According to r2SCAN on r2SCAN+rVV10 geometries, a surface Ru atom (bonded to 9 Ru, and to Cl of the adsorbate; level with the adsorbate-free surface's top heavy atom; one of 3 alike) beside reacted HfCp2Cl2 (split into C10H10ClHf (on Ru) and Cl (on Ru)) on bare Ru(0001) (coverage 0.99 per nm²) (remark: other products may be lower) has a ground-state Bader charge of Ru of 0.08 e, a Bader charge on core-ionised Ru, counting the hole's positive charge of -0.21 e and a max–min spread in initial-state Ru 3d5/2 chemical shifts among like atoms of 0.08 eV. According to rev-vdW-DF2//r2SCAN+rVV10, the reaction MoF6 → MoF5* + F* at a full inhibitor layer of ethanol (bound by EtOH + OH* → C2H5O* + H2O; 5.4 per nm²) on amorphous Al2O3 film surface with an areal OH density of 7.2/nm² (1.11 nm² surface unit cell) (remark: not checked against measurements; one patch of a glass that a learned potential made; the slab has a lower form) has a saddle-point energy relative to the isolated reactants of 0.58 eV, an energy barrier with respect to the adsorbed state of 0.90 eV, a transition-state destabilization by the inhibitor (positive if raised), inhibited minus uninhibited surface at their respective best sites of 2.01 eV and a ΔE_rxn (separated reactants → adsorbed products) of 0.20 eV. At the DD-PBE0 on HSE06 geometries level, carbon-site oxygen (O_C) in 3C-silicon carbide [F-43m, No. 216] (3C polytype, charge +1, spin 1/2, about Td symmetry, nucleus: C with 4 Si at 1.88 to 1.89 Å, 3.5 Å from the atom with the most spin, mean of 12 alike) (remark: the cell is far too small for this state) shows a carbon-13 contact hyperfine coupling of 1.61 MHz, a b(¹³C) (where A∥ = a + 2b) of -0.05 MHz and an integrated spin magnetization in the atom's Voronoi volume of 0.002 electrons. According to rev-vdW-DF2, the reaction MeCpH* → (MeCp)* + H* on Rh(211) (MeCpH: 1-methylcyclopentadiene) (remark: not checked against measurements) has a ΔE_rxn (species adsorbed separately) of -0.28 eV.